When a surface O atom (bonded to Si, and to Zr of the adsorbate; 0.4 Å below the adsorbate-free surface's top heavy atom) beside the adsorbed product of the step O-H* + Zr(NMe2)4 → O-Zr(NMe2)3* + HNMe2 on silanol-terminated SiO₂ (α-cristobalite, (101) face) with 4.9 single ≡Si–OH sites per nm² (0.61 nm⁻² coverage) is calculated with r2SCAN on r2SCAN+rVV10 geometries (remark: the product may have lower forms), the initial-state Bader charge of O (no core hole) is -1.50 e and the Bader atomic charge q(O) in the core-hole final state, hole charge counted is -0.85 e.